According to GGA-PBEsol, the (0001) surface of CsPt3S4 [P6/mmm] has a surface energy of 0.04 J m-2.
According to r²SCAN, orthorhombic Mg<sub>2</sub>Ta<sub>2</sub>Mo<sub>3</sub>N<sub>8</sub>(113) [Cmcm] (remark: may be polar) has a surface energy of 2.68 J m-2.
According to r²SCAN, tetragonal La<sub>2</sub>MnO<sub>4</sub>(112) [I4/mmm] (remark: perhaps lowered by a distortion) has a surface energy of 0.69 J m-2.
At the r²SCAN level, orthorhombic Cs<sub>2</sub>HfO<sub>3</sub>(100) [Cmcm] shows a surface energy of 0.34 J m-2.
According to r²SCAN, monoclinic Mg<sub>2</sub>Al<sub>4</sub>B<sub>2</sub>O<sub>11</sub>(100) [C2/c] (remark: perhaps lowered by a distortion) has a surface energy of 1.31 J m-2.
At the r²SCAN level, orthorhombic CaIrZn(010) [Cmcm] shows a surface energy of 1.16 J m-2.
According to r²SCAN, the (11-21) surface of Ca3Al3NbSi2O14 [P321] has a surface energy of 1.22 J m-2.
According to r²SCAN, orthorhombic Ti<sub>3</sub>CuO(131) [Cmcm] has a surface energy of 2.08 J m-2.
According to r²SCAN, tetragonal YPt<sub>8</sub>Cu<sub>4</sub>(001) [I4/mmm] has a surface energy of 1.69 J m-2.
According to r²SCAN, rhombohedral GaTaN<sub>2</sub>(0001) [R3m] (remark: may be polar) has a surface energy of 0.97 J m-2.
At the r²SCAN+rVV10 level, rhombohedral KNdS<sub>2</sub>(0001) [R-3m] shows a surface energy of 0.64 J m-2.
At the r²SCAN level, the (01-12) surface of YBiSc2S6 [R3] shows a surface energy of 0.50 J m-2.